Simulation summary

Tricarbonyl(trimethylenemethane)ruthenium adsorbed on a full inhibitor layer of acetylacetone (enol) (bound by Hacac → C5H7O2* + H*; 2.6 per nm²), less one molecule per cell, on clean (001) surface of C54-TiSi2 (1.57 nm² periodic slab model) was studied in optB88-vdW//r2SCAN+rVV10 (remark: not checked against measurements; the slab has a lower form), where its molecular adsorption energy (negative if bound) equals -1.51 eV. gallium-doped wurtzite Al0.67Sc0.33N (16.7% of cation sites) ((0001) film, equibiaxial strain -2%, one SQS realization (Al24Sc16Ga8N48), single polarization domain) was studied in r2SCAN+rVV10, where its clamped-ion e33 equals -0.74 C/m², its internal-strain contribution to the piezoelectric constant e33 equals 2.37 C/m² and its clamped-ion C33 equals 393 GPa.